unsupported 6-cation-layer Hf0.5Zr0.5O2 (110) slab cleaved from the tetragonal P42/nmc phase, indexed on a 3.6 × 3.6 × 5.2 Å cell, Hf and Zr in alternate planes, at +3% biaxial strain, bare, held to its symmetry; r2SCAN+rVV10 (remark: not checked against measurements); σxx of the identically strained bulk (x ∥ 5.21 Å in-plane lattice vector, tensile > 0): 13.42 GPa; σyy of the identically strained bulk (in-plane y ⊥ 5.21 Å lattice vector, tensile > 0): 8.61 GPa; unsigned in-plane shear stress of the strain-matched bulk in the direction of the 5.21 Å cell edge: 0.00 GPa